We ran HSE06 on V_O defect in a stack of a-Al2O3 sandwiched between W(110) electrodes (in a-Al2O3, 5.8 Å from the outermost atomic plane of the electrode at interface 1, coordinated by 4 Al, 8.8×10¹³ cm⁻²) (remark: one site in one model; another charge is nearly as low) and found that its shortest distance across the vacancy, Al-Al is 2.55 Å.